First-principles data

M-type LuTaO4, (110) surface plane, outermost layer LuO, subsurface O; r2SCAN; depth of empty surface states below the conduction band minimum 0.14 eV; scalar surface stress ½ Tr f (positive if tensile) 1.4 N/m
CaZnO2 in Pnma, (101) surface, ending in Zn over O; r2SCAN; depth of empty surface states below the conduction band minimum 0.23 eV; scalar surface stress ½ Tr f (positive if tensile) -0.4 N/m
BiMnS2Cl in Pnma, (001) surface plane, outermost layer Bi, subsurface SCl; r2SCAN; depth of empty surface states below the conduction band minimum 1.03 eV; scalar surface stress ½ Tr f (positive if tensile) -0.3 N/m
Ga2TeSe4 in I4/m, (101) surface plane, outermost layer Se, subsurface Ga; r2SCAN+rVV10; depth of empty surface states below the conduction band minimum 0.11 eV; scalar surface stress ½ Tr f (positive if tensile) -0.2 N/m
ScVPt2Sn2 in Pmn21, (010) surface plane, outermost layer ScSn, subsurface Pt; r2SCAN; depth of empty surface states below the conduction band minimum 0.12 eV; scalar surface stress ½ Tr f (positive if tensile) 1.1 N/m
AgBiS2 in R-3m, (0001) surface plane, outermost layer half a plane of Ag, subsurface S; r2SCAN; depth of empty surface states below the conduction band minimum 0.10 eV; scalar surface stress ½ Tr f (positive if tensile) -0.7 N/m
Rb3TiF7 in P4/mbm, (100) surface plane, outermost layer Rb, subsurface F; r2SCAN; depth of empty surface states below the conduction band minimum 0.10 eV; scalar surface stress ½ Tr f (positive if tensile) 0.2 N/m
Cu2V2O7 in Fdd2, (010) surface plane, outermost layer O, subsurface CuO; r2SCAN; depth of empty surface states below the conduction band minimum 0.55 eV; scalar surface stress ½ Tr f (positive if tensile) 0.8 N/m
CaCu2O3 in Pmmn, (100) surface, ending in CaCu2O3 over CaCu2O3; r2SCAN; depth of empty surface states below the conduction band minimum 0.37 eV; scalar surface stress ½ Tr f (positive if tensile) 1.4 N/m
NaFeF3 in Cmcm, (130) surface, ending in NaF over 2 F; r2SCAN+U; depth of empty surface states below the conduction band minimum 0.34 eV; scalar surface stress ½ Tr f (positive if tensile) 1.0 N/m
beta-SeO2, (110) surface plane, outermost layer O, subsurface SeO; r2SCAN+rVV10; depth of empty surface states below the conduction band minimum 0.17 eV; scalar surface stress ½ Tr f (positive if tensile) 0.5 N/m
Rb2Mn3O4 in C2/c, (110) surface plane, outermost layer Rb, subsurface O; r2SCAN+U; depth of empty surface states below the conduction band minimum 0.33 eV; scalar surface stress ½ Tr f (positive if tensile) 0.5 N/m